Computed values

crystal, space group, functional, rigidity modulus [GPa], Young modulus [GPa]
trigonal Na3Ge5SbO14, P321, r2SCAN meta-GGA, 39, 100
orthorhombic Ir2KO4, Pmmn, r2SCAN meta-GGA, 32, 86
rhombohedral Ni3CdF8, R-3, r2SCAN+U, 49, 130
orthorhombic Rh2Y2NaO7, Cmc21, r2SCAN+rVV10, 56, 150
TlSbO3, P6322, r2SCAN+rVV10, 26, 64
rhombohedral HfBa4O6, R-3c, GGA-PBEsol, 39, 103
tetragonal ordered CdTe0.5S0.5, P-4m2, r2SCAN+rVV10, 14, 39
Sc4PtSb4, P-43m, r2SCAN meta-GGA, 31, 82
orthorhombic NiYH3, Cmcm, r2SCAN meta-GGA, 64, 159
Ti2O3F2, Cmmm, r2SCAN+U+rVV10, 70, 186
rhombohedral ordered Sn0.125Ge0.875Te, R3m, r2SCAN+rVV10, 27, 64
cubic Rh4TiSc3SbTe3, P-43m, r2SCAN+rVV10, 57, 150
cubic SnIrTiLi, F-43m, r2SCAN+rVV10, 76.5, 198
trigonal SnNi2Br6, P-31c, r2SCAN+rVV10, 6, 16
cubic La3KGeTe3, I4132, r2SCAN+rVV10, 26, 65
MnSi2, Fddd, r2SCAN meta-GGA, 123, 298
tetragonal BeZnCd2Se4, I-4, r2SCAN meta-GGA, 25, 67
AuAlTe2, I-42d, r2SCAN meta-GGA, 21, 55
trigonal Ti2CSe2, P-3m1, r2SCAN meta-GGA, 21, 55
orthorhombic ZrZn2Rb2SeS4, Cmcm, r2SCAN meta-GGA, 19, 48
Na4RuIr3Ge4, Pm, r2SCAN meta-GGA, 39, 105
orthorhombic GeS, Pnma, r2SCAN+D4, 26, 62
TlLuF6, R-3, r2SCAN meta-GGA, 13, 26
monoclinic ordered Ga0.5Al1.5Te3, Pm, r2SCAN+rVV10, 9, 23